Formula & Symmetry & Functional & Result \\
\hline
Ga$_2$In$_4$Mg$_5$ & No. 55 & DFT (r2SCAN) & ΔE$_f$ -0.11 eV atom⁻¹ \\
RhF$_3$ & No. 227 & DFT (r2SCAN) & Pugh ratio (K/G) 1.58; longitudinal sound velocity 4.84 km s⁻¹; transverse sound velocity 2.83 km s⁻¹; mean acoustic wave velocity 3.14 km s⁻¹; characteristic Debye temperature Θ 364 K; minimum lattice thermal conductivity κ$_{min}$ 0.89 W/m·K \\
CsCl-type SmCd & Pm-3m & DFT (r2SCAN) & unscreened plasma frequency 3.94 eV; v$_F$,rms 4.16 ×10⁵ m/s; ρ·λ 14.6 ×10⁻¹⁶ Ω m²; spin polarization of the current -24 % \\
Pd$_9$Zr$_2$Sc & No. 123 & DFT (r2SCAN) & ΔE$_f$ -0.87 eV atom⁻¹ \\
GdScCl6 & C2 & r2SCAN+rVV10 shifted to the HSE06 gap & direct optical absorption onset E$_{onset}$ at 1 μm⁻¹ 5.37 eV; computed absorption onset energy minus bandgap 0.16 eV; direct optical absorption onset E$_{onset}$ at 10 μm⁻¹ 5.62 eV; α$_{direct}$ at λ = 589 nm 0.00 per μm; maximum theoretical PV efficiency for a 0.5-micrometer-thick absorber (direct absorption only) 0.0 % \\
ordered CuSb$_{0.5}$As$_{0.5}$ & No. 38 & DFT (r2SCAN) & R(450 nm) 55 %; R(550 nm) 63 %; R(633 nm) 63 %; R(650 nm) 64 % \\
Sn$_2$FeMg & No. 63 & DFT (r2SCAN) & ΔE$_f$ 0.11 eV atom⁻¹ \\
Fe$_2$Cs$_2$P$_3$O$_8$F$_7$ & No. 41 & hybrid DFT (HSE06) & size of the largest magnetic moment inside any iron atomic sphere 4.03 μB; size of the largest magnetic moment inside any fluorine atomic sphere 0.14 μB \\
WLuO$_4$Cl & No. 2 & DFT (r2SCAN) & Pugh ratio (K/G) 2.61; longitudinal sound velocity 4.15 km s⁻¹; transverse sound velocity 2.09 km s⁻¹; mean acoustic wave velocity 2.34 km s⁻¹; characteristic Debye temperature Θ 272 K; minimum lattice thermal conductivity κ$_{min}$ 0.71 W/m·K \\
EuBaH$_2$I$_2$ & No. 99 & hybrid DFT (HSE06) & computed smallest direct gap 2.92 eV; computed band gap with SOC 2.57 eV \\
In$_5$HfY$_4$ & No. 123 & DFT (r2SCAN) & average Bader charge of Y 1.40 e; average Bader charge of Hf 0.82 e; average Bader charge of In -1.28 e \\
Pt$_2$Sc$_6$O & No. 14 & DFT (r2SCAN) & DOS at E$_F$ 0.29 per eV per atom \\
Pd$_3$NiTi$_2$ZrAs$_4$ & No. 6 & DFT (r2SCAN) & worst-axis resistivity scaling figure of merit ρ$_0$ × λ 275 ×10⁻¹⁶ Ω m² \\
Ba$_8$As$_3$PBr$_4$ & No. 166 & r2SCAN+rVV10 & valence-band separation E$_{v1}$ − E$_{v2}$ 0.00 eV \\
Bi$_2$PdK$_2$ & No. 63 & r2SCAN+rVV10 & n(K 3p) per atom summed over filled states 6.0; VBM-referenced center of mass of the occupied K 3p partial DOS -14.70 eV; n(Pd 4d) per atom summed over filled states 9.4; VBM-referenced center of mass of the occupied Pd 4d partial DOS -2.15 eV; n(Bi 6s) per atom summed over filled states 1.8; VBM-referenced center of mass of the occupied Bi 6s partial DOS -10.32 eV \\
Ru$_2$Ta & No. 65 & DFT (r2SCAN) & n(Ta 5d) per atom summed over filled states 3.8; band center ε_5d − E$_F$ of occupied Ta states -2.81 eV; n(Ru 4d) per atom summed over filled states 7.2; band center ε_4d − E$_F$ of occupied Ru states -2.64 eV \\